We ran r2SCAN on wurtzite GaN with Be on 4.17% of the cation sites and Ge on 4.17% of the cation sites (stress-free, one quasi-random Ga44Be2Ge2N48 cell) (remark: not checked against measurements) and found that its a is 3.168 Å and its unit-cell dimension along the c axis is 5.159 Å.
We ran HSE06 on a strontium atom occupying an aluminum lattice site (Sr_{Al}) in wurtzite AlN (P63mc) (charge +1, spin 1, about Cs symmetry, nucleus: Al with 4 N at 1.85 to 1.94 Å, 1.94 Å from the atom with the most spin, mean of 2 alike) (remark: the isotropic part lacks core polarization) and found that its aluminum-27 A-tensor principal value closest to zero is -9.34 MHz, its intermediate-magnitude principal value of the ²⁷Al hyperfine tensor is -10.4 MHz and its aluminum-27 A-tensor principal value with the largest magnitude is -10.7 MHz.
We ran ωB97M-V//ωB97X-D3(BJ) on the gas-phase protolysis Ru(Me-amd)2(CO)2 + H2O2 → Ru(Me-amd)(OOH)(CO)2 + HMe-amd (HMe-amd: N,N'-dimethylacetamidine, Me-amd: N,N'-dimethylacetamidinate) and found that its Eckart tunneling correction factor for the highest transition state at 100 °C is 1, its Eckart tunneling correction factor for the highest transition state at 200 °C is 1, its Eckart tunneling correction factor for the highest transition state at 300 °C is 1 and its Eckart tunneling correction factor for the highest transition state at 400 °C is 1.
We ran r2SCAN ΔSCF on a Zn atom (with a share of the trapped electrons; neighbours O at 1.91 and 1.96 Å; nearest metal Ga at 2.32 Å; 1.83 Å from the defect) at an O vacancy holding one H (charge -1; as H on metal; the missing O was bonded to 2 Ga and 1 Zn; nearest metals Ga at 1.4 Å, Zn at 1.8 Å, Ga at 2.2 Å, Ga at 3.1 Å and Ga at 3.2 Å) in Ga-Zn-O in the amorphous phase (Ga:Zn at. ratio 2:1) (remark: not checked against measurements; a learned potential made the glass; metals trap two of the electrons; without the cell's charged background, about 0.2 eV higher per unit of positive charge) and found that its Zn 2p XPS binding energy shift vs. the mean over Zn atoms in the defect-free film is 0.32 eV.
We ran rev-vdW-DF2 on solid Fe(C10H14O2)(CO)3 (C10H14O2 has SMILES CC(=O)OC1=CCC(C)(C)C=C1) (molecular solid, P21/c, 4 f.u. per primitive cell) and found that its average Fe–C bond length is 1.951 Å, its minimum intermolecular O–H distance is 2.35 Å, its minimum intermolecular O–C distance is 3.04 Å, its minimum intermolecular C–H distance is 2.79 Å and its minimum intermolecular Fe–O distance is 3.79 Å.
When an antimony–gold defect pair (Sb_{Si}–Au_{Si}) in diamond cubic Si (charge 0, spin 1, about C3v symmetry, nucleus: Si with 4 Si at 2.34 to 2.36 Å, 5.85 Å from the atom with the most spin, mean of 3 alike) is calculated with HSE06 (remark: the ground state is unsure), the Voronoi spin population of the atom is 0.019 electrons, the s contribution to the site's PAW-sphere spin magnetisation is 0.002 electrons and the integrated p spin density inside the atomic PAW sphere is 0.008 electrons.
We ran RPBE//r2SCAN+rVV10 on the etch step F2(g) → F (on 1 C) + F (on 1 Si) (F2 breaking its F-F bond) on bare 4H-SiC(11-20) (1.07 nm² cell) (remark: not checked against measurements) and found that its ΔE_rxn (separated reactants → product) is -6.08 eV.
When a Zn atom (neighbours O at 1.92, 1.93 and 1.94 Å; H at 1.76 Å; nearest metal Zn at 3.12 Å; 1.76 Å from the defect) at an O vacancy holding two H (charge +2; as one H on metal and a hydroxyl; the missing O was bonded to 2 In, 1 Ga and 1 Zn; nearest metals Zn at 2.0 Å, In at 2.2 Å, In at 2.3 Å, Ga at 2.5 Å and In at 3.4 Å) in amorphous indium gallium zinc oxide with an atomic ratio of In:Ga:Zn = 1:2:1 is calculated with r2SCAN ΔSCF (remark: not checked against measurements; a learned potential made the glass; without the cell's charged background, about 0.2 eV higher per unit of positive charge), the Zn 2p XPS binding energy shift vs. the mean over Zn atoms in the defect-free film is 0.19 eV.